[Cr(NH₃)₃(OH)(H₂O)₂]2+ (solvent: water), octahedral, S = 3/2 by ωB97M-V/SMD//B3LYP-D4 with no outer waters => highest occupied molecular orbital (HOMO) energy -10.009 eV, E(LUMO) (may correspond to a diffuse state) 0.417 eV, continuum solvation energy -917.2 kJ/mol, magnitude of the dipole moment with the center of mass as origin 9.02 D
the reaction SiI* → I* + Si* on Si-terminated MnP-type RhSi(011) (axes b < a < c) by harmonic transition-state theory on RPBE//rev-vdW-DF2 => log10 of the rate constant of the forward reaction in s⁻¹ at 200 °C 10.0, log10 of the rate constant of the forward reaction in s⁻¹ at 300 °C 10.4, log10 of the rate constant of the forward reaction in s⁻¹ at 400 °C 10.7, lg(k_rev/s⁻¹) at 300 °C, site-normalised, unit coverages 10.2
reduced-density amorphous InGaZnO₄ (ρ = 5.53 g cm⁻³), Zn atom (bonded to 4 O; 2.83 Å from the defect) at interstitial H (charge +1; as a hydroxyl; nearest metals In at 2.5 Å, Zn at 2.6 Å, Zn at 2.8 Å, Ga at 2.9 Å and Zn at 3.2 Å) by LAK on r2SCAN geometries (remark: such values missed their lab check; a learned potential made the glass) => ⁶⁷Zn NMR quadrupolar coupling parameter C_Q -20.1 MHz
a-In–Ga–Zn–O with cation ratio In:Ga:Zn = 1:3:2, Zn atom (neighbours O at 1.91, 1.99, 2.04 and 2.15 Å; H at 1.71 Å; nearest metal Ga at 2.98 Å; 1.71 Å from the defect) at interstitial H (charge 0; as H on metal; nearest metals Zn at 1.7 Å, Zn at 1.9 Å, Zn at 2.7 Å, In at 2.8 Å and Zn at 2.8 Å) by r2SCAN (remark: a learned potential made the glass; this form is never the stable one in HSE06) => s-orbital spin population in the atom's PAW sphere 0.000 electrons, p spin population ρp inside the atom's PAW sphere 0.003 electrons, nd↑ − nd↓ in the atom's PAW sphere 0.079 electrons
amorphous indium-gallium oxide (1:2 In:Ga), O atom (bonded to 1 In and 2 Ga; 1.74 Å from the defect) at interstitial H (charge -1; as a hydroxyl; nearest metals Ga at 2.3 Å, Ga at 2.6 Å, Ga at 2.7 Å, In at 2.8 Å and Ga at 3.1 Å) by r2SCAN (remark: not checked against measurements; a learned potential made the glass; metals trap two of the electrons, and in HSE06 such forms are almost never as stable as charge +1; includes a lasting rearrangement of the glass; without the cell's charged background, about 0.2 eV higher per unit of positive charge; with the core hole its sign may differ) => initial-state O 1s core-level shift (CLS) from the mean O binding energy in the defect-free film 0.49 eV, initial-state chemical shift of the O 1s XPS binding energy from the same atom's defect-free value 0.47 eV
monoclinic (P21/c) ZrO2 with Mg on 3.12% of the cation sites and compensating vacancies on 1.56% of the O sites, clamped to the polar phase's (001) plane at +2% biaxial strain, in its own lowest orientation, one quasi-random Zr31MgO63 cell by PBEsol (remark: not checked against measurements) => total energy difference with respect to the Pca2_1 ferroelectric film -81.4 meV per formula unit
a 4-atom In cluster on Ta(110), unreacted with the surface by r2SCAN+rVV10 (remark: this method missed its lab check) => energy of the heaped or upright form less the flat-lying form 0.70 eV
Ga,F-codoped polar orthorhombic ZrO₂ (Pca2₁) with Ga on 12.5% of cation sites and F on 6.25% of anion sites, at zero stress, single quasirandom Zr₂₈Ga₄O₆₀F₄ supercell without domain walls, tensor axes: 1 long axis, 3 along P (P = 0 in fluorite) by r2SCAN (remark: not checked against measurements; uncertain, as one strain is very soft; functionals disagree widely) => piezoelectric coefficient d33 -1.1 pm/V
single-layer CuInP₂S₆ with the CuInP₂S₆ structure, εxx = εyy = -1%, non-polar configuration with a and b of the polar phase by PBEsol (remark: not checked against measurements) => E_rel (reference: polar phase) 197.32 meV per 10-atom cell
the gas-phase dissociation Zn(GeH3)Cl⁺ → ZnCl + GeH3⁺ by ωB97M-V//ωB97X-D3(BJ) (remark: not checked against measurements) => energy of dissociation at 0 K 1.12 eV
Pca2_1 Hf₀.₅Zr₀.₅O₂ (111) slab in vacuum (5 cation layers), polar axis c, Hf and Zr in alternate planes, in-plane lattice relaxed, with areas as cut, with 1 × (OH⁻ added on the positive face and H⁺ added on the negative face) per 45 Å² cell by one-shot HSE06 on r2SCAN+rVV10 orbitals and geometries (remark: this method missed its lab check; sensitive to the arrangement of H; the k-mesh can miss a band edge) => bulk-referenced IP on the positive side of the polarization 7.33 eV, IP (bulk VBM, P⁻ surface) 7.22 eV
zinc blende gallium arsenide [F4̄3m, no. 216], N_{As}, neutral defects, 1 × 10²⁰ cm⁻³, 300 K, RTA by PBEsol (partly with r2SCAN force constants) + T-matrix and Boltzmann transport (remark: the same calculation in r2SCAN missed its lab check) => ν at 50% cumulative κL 1.4 THz, phonon MFP Λ at κ_cum/κL = 50% 260 nm